First-principles data

r2SCAN+SOC predicts that electrons in the conduction band of Ru₂Ge₃ [P4̄c2, No. 116] (remark: The undoped crystal's own electrons and holes change the coefficient by 10 μV/K or more up to 10¹⁹ per cm³ at 600 K and up to 10²⁰ at 900 K, and the second set's often at heavier doping and lower temperature too. Those values, of which some even have their sign reversed, hang on the gap, and on giving electrons and holes the same relaxation time. HSE06 gives these bands a gap of 0.78 eV) has a peak thermoelectric power factor per relaxation time at 300 K of 14 ×10¹⁰ W/(m K² s), a peak thermoelectric power factor per relaxation time at 600 K of 35 ×10¹⁰ W/(m K² s) and a peak thermoelectric power factor per relaxation time at 900 K of 50 ×10¹⁰ W/(m K² s).
HSE06+SOC predicts that electrons in the conduction band of Ba₂OsH₆ [Fm3̄m, No. 225] has a peak thermoelectric power factor per relaxation time at 300 K of 36 ×10¹⁰ W/(m K² s), a peak thermoelectric power factor per relaxation time at 600 K of 60 ×10¹⁰ W/(m K² s) and a peak thermoelectric power factor per relaxation time at 900 K of 79 ×10¹⁰ W/(m K² s).